orthorhombic ordered GaP0.75As0.25 in Amm2, uniaxial [100] strain of +2.25%; PBEsol; lowest optical phonon at the zone centre (negative if imaginary) 67.06 cm⁻¹
tetragonal GeZrO4 in P-4m2; PBE; lowest optical phonon at the zone centre (negative if imaginary) 64.22 cm⁻¹
ErNbO4 in I-4m2; MACE-MPA-0 (machine-learned potential); lowest optical phonon at the zone centre (negative if imaginary) -136.2 cm⁻¹
In2S3, ultrathin sheet; LDA; lowest optical phonon at the zone centre (negative if imaginary) -86.70 cm⁻¹
tetragonal ordered Si0.5Ge0.5O2 in I4_1md; PET-MAD-S 1.6 (machine-learned potential); lowest optical phonon at the zone centre (negative if imaginary) 201.2 cm⁻¹
GaS, ultrathin sheet, +3.6% equibiaxial in-plane strain; PET-OMat-S (machine-learned potential); lowest optical phonon at the zone centre (negative if imaginary) 71.50 cm⁻¹
HfTi2Mo3N6 in P3m1; PET-OMAD-S (machine-learned potential); lowest optical phonon at the zone centre (negative if imaginary) 83.07 cm⁻¹
rhombohedral ordered Sb0.5P1.5AsGa2 in R3m; PET-OMat-S (machine-learned potential); lowest optical phonon at the zone centre (negative if imaginary) 11.61 cm⁻¹
B1 InN, uniaxial [001] strain of +0.75%; LDA; lowest optical phonon at the zone centre (negative if imaginary) 246.7 cm⁻¹
MoSe2, ultrathin sheet, in-plane uniaxial ε = +1.2%, ⊥ shortest lattice translation; PBEsol; lowest optical phonon at the zone centre (negative if imaginary) 166.6 cm⁻¹
trigonal BAlAs2 in P-3m1; optB88-vdW; lowest optical phonon at the zone centre (negative if imaginary) -253.4 cm⁻¹
monoclinic Pb2CdTe3 in C2; rev-vdW-DF2; lowest optical phonon at the zone centre (negative if imaginary) 35.90 cm⁻¹
ferroelectric TaLiO3 in R3c, +1.2% equibiaxial strain in (0001); PBE; lowest optical phonon at the zone centre (negative if imaginary) 130.5 cm⁻¹; mean electronic relative permittivity 5.071; long-wavelength refractive index (mean over directions) 2.252; birefringence (extraordinary less ordinary index) 0.003; vs expt.: unstrained TaLiO3 (R3c): electronic permittivity 4.73 (single crystal, at 500 nm, in the basal plane, square of index near 500 nm, not long-wavelength limit), size of the birefringence 0.002 (at 632.8 nm); unstrained TaLiO3 (trigonal, R3c): refractive index 2.176 (at 633 nm)
tetragonal ordered W0.75Mo0.25S3 in P4mm; PET-MAD-S 1.6 (machine-learned potential); lowest optical phonon at the zone centre (negative if imaginary) -90.49 cm⁻¹
rhombohedral ordered Mg0.2Cd0.8S0.8Se0.2 in R3m; PET-OMat-S (machine-learned potential); lowest optical phonon at the zone centre (negative if imaginary) 29.38 cm⁻¹
Zn7S3Se2Te2 in Imm2; Stillinger-Weber (force field); lowest optical phonon at the zone centre (negative if imaginary) 47.91 cm⁻¹
GePdO2 in P4/mmm; MACE-MPA-0 (machine-learned potential); lowest optical phonon at the zone centre (negative if imaginary) -364.3 cm⁻¹
cristobalite-type BAsO4, +0.75% equibiaxial strain in (110); PBEsol; lowest optical phonon at the zone centre (negative if imaginary) 197.7 cm⁻¹; mean electronic relative permittivity 3.082; long-wavelength refractive index (mean over directions) 1.755; vs expt.: unstrained BAsO4 (tetragonal, I-4): refractive index 1.68 (at 589 nm)
trigonal Ta2HfC3 in P-3m1; PBE; lowest optical phonon at the zone centre (negative if imaginary) 102.4 cm⁻¹
MgO in Fm-3m, -2.4% biaxial strain in the (001) plane, other dimensions held; PBE; lowest optical phonon at the zone centre (negative if imaginary) 361.0 cm⁻¹; mean electronic relative permittivity 3.103; long-wavelength refractive index (mean over directions) 1.762; birefringence (extraordinary less ordinary index) 0.017; vs expt.: unstrained MgO (Fm-3m): refractive index 1.7 (infrared material); unstrained MgO (NaCl type, Fm-3m): electronic permittivity 2.95 (infrared reflectivity oscillator fit)
monoclinic ordered W0.5Mo0.5SSe in Pm; PET-OMAD-S+D3(BJ) (machine-learned potential); lowest optical phonon at the zone centre (negative if imaginary) 32.92 cm⁻¹
rhombohedral PbAl2SrO6 in R32; SevenNet-0 (machine-learned potential); lowest optical phonon at the zone centre (negative if imaginary) -131.0 cm⁻¹
cubic AlFe3 in Fm-3m, 10 GPa; PBEsol; lowest optical phonon at the zone centre (negative if imaginary) 240.5 cm⁻¹
rhombohedral ordered In0.5Ga0.5Se in R3m; SevenNet-l3i5+D3(BJ) (machine-learned potential); lowest optical phonon at the zone centre (negative if imaginary) 33.68 cm⁻¹
CdZnGa4O8 in F-43m; GFN1-xTB (tight binding); lowest optical phonon at the zone centre (negative if imaginary) 72.61 cm⁻¹
InBiSe3, ultrathin sheet; MACE-MPA-0 (machine-learned potential); lowest optical phonon at the zone centre (negative if imaginary) 18.72 cm⁻¹
tetragonal Hf2LaKO6 in P4/mmm, 1.5 GPa; PBEsol; lowest optical phonon at the zone centre (negative if imaginary) -53.57 cm⁻¹
rhombohedral ZrSrAs2 in R-3m; PET-MAD-S 1.6 (machine-learned potential); lowest optical phonon at the zone centre (negative if imaginary) 106.9 cm⁻¹
rhombohedral ScBN2 in R-3m; PBE; lowest optical phonon at the zone centre (negative if imaginary) -764.5 cm⁻¹
tetragonal BiLiSe2 in P4mm; PET-MAD-S 1.6 (machine-learned potential); lowest optical phonon at the zone centre (negative if imaginary) 56.71 cm⁻¹
Al2SeS in R3m; PET-OMAD-S+D3(BJ) (machine-learned potential); lowest optical phonon at the zone centre (negative if imaginary) 72.38 cm⁻¹
SnSi6C in Cm; PET-OMat-S (machine-learned potential); lowest optical phonon at the zone centre (negative if imaginary) 77.10 cm⁻¹